{"formula": "Mg4CdS5", "sg": "Cm, No. 8", "case": "neutral Mg vacancy defect (site 2 of 4), 30-atom cell, from the pure elements", "xc": "PET-OMat-S (machine-learned potential)", "ΔEf [eV]": 5.73}
{"formula": "Mo2W3(010) surface", "sg": "Fmmm, No. 69", "case": "9.0 Å film", "xc": "r²SCAN", "electronic DOS in a window of about ±0.2 eV centered on the Fermi energy [states/eV per atom]": 0.790}
{"formula": "MoNbO4", "sg": "P-421m", "xc": "r²SCAN", "electronic DOS in a window of about ±0.4 eV centered on the Fermi energy [states/eV per atom]": 0.361}
{"formula": "Ni2CoFe2", "sg": "Imm2, No. 44", "xc": "r²SCAN", "electronic DOS in a window of about ±0.4 eV centered on the Fermi energy [states/eV per atom]": 0.702, "electron spin polarization in an energy window around EF [%]": -62.14, "maximum site-projected spin moment [μB]": 2.951}